## Al(CH$_{3}$CH(CH$_{2}$)CH$_{3}$)3I* ⟶ Al(CH$_{3}$CH(CH$_{2}$)CH$_{3}$)3* + I* over Al/Cu-terminated η2-CuAl(001) (cell axes b < c < a)
rev-vdW-DF2 results
breaking Al-I bond distance at the TS: 4.09 Å
ν‡ (magnitude of the imaginary frequency, fixed slab): 21 cm^-1
net QTAIM charge on the adsorbate in the transition state: -0.84 e
ΔE$_{ZPE}$‡ for the forward reaction: -0.02 eV

## AlI$_{3}$* dissociation to AlI$_{2}$* + I* over Cl-precovered (8.2 nm⁻²), Al-terminated θ-CuAl$_{2}$(001), surface cell area 1.46 nm²
rev-vdW-DF2 results
remark: the surface itself rearranges; the layer rearranges into a higher form than its reference, and a lower one may exist
breaking Al-I bond distance at the TS: 3.18 Å
ν‡ (magnitude of the imaginary frequency, fixed slab): 105 cm^-1
net QTAIM charge on the adsorbate in the transition state: 0.19 e
ΔE$_{ZPE}$‡ for the forward reaction: -0.01 eV